Calculated properties

According to DFT-r2SCAN, Hf3Pt in #223 (elements: metals) has a lowest energy change on exchanging the positions of two dissimilar atoms of 1.27 eV. At the r2SCANh level, Ga15TiSn7IrO40 in P1 shows a ΔHf of -1.9 eV/atom. At the DFT-HSE06 level, Ag4Zn4Sn3O12 in R3m shows a mean atomic volume of 14 Å³ per atom. At the DFT-r2SCAN level, HfTi2TaAu2N2(001) in #11 shows an E_surf of 1.1 J/m^2. According to DFT-HSE06, cubic strontium titanate in #221 has a theoretical band-gap energy of 3.4 eV. Experiment gives SrTiO3 (Pm-3m) a band gap of 3.2 eV (cubic perovskite). According to rev-vdW-DF2, Pd2WTe6 in P-31m has a ΔHf of -0.1 eV/atom. According to DFT-r2SCAN, chromium germanium carbide MAX phase(10-10) in #194 has an E_surf of 1.6 J/m^2. At the DFT-r2SCAN level, La5Pt14B6 in #123 shows a mean atomic volume of 17 Å³ per atom. At the DFT-r2SCAN level, Mg4InGa7Te16 in #1 shows a ΔHf of -0.6 eV/atom. At the DFT-r2SCAN level, LaScN2 in #194 shows a ΔHf of -1.7 eV/atom. At the DFT-HSE06 level, Rb2TlPt3Ir3B7N7Te12 in #143 shows a theoretical min. direct gap of 0.56 eV. At the DFT-r2SCAN level, Al2MoO6 in #136 shows a modulus of rigidity of 136 GPa and a modulus of elasticity in tension of 341 GPa.